DFT results

We ran PBEsol on a Ge-on-Al substitution (Ge_{Al}) in rhombohedral Ba₂ZnAl in R3m (1 out of 7) and found that its density of electronic states g(E) within roughly 0.4 eV on either side of the Fermi level is 1.072 states/eV per atom.
We ran r2SCAN on orthorhombic Hf₄Ni₄BiSb₃ in Fmm2 (remark: doubtful: the average over energy may be far from the value at the Fermi level itself, and can even change the other way) and found that its density of electronic states g(E) within roughly 0.4 eV on either side of the Fermi level is 0.542 states/eV per atom.
When the (10-10) surface of Sc6FeSe2 in P-62m (6.3 Å film) is calculated with r2SCAN, the mean NN distance is 2.656 Å, the film thickness (nucleus to nucleus) is 4.673 Å and the minimum nearest-neighbour distance is 2.553 Å.
We ran rVV10 on a Re-on-vanadium substitution (Re_{V}) (5-fold site) in triclinic V₂O₅ (vanadia) in P-1 (1 out of 8) and found that its net spin magnetization integrated over the cell is 2 μ_B.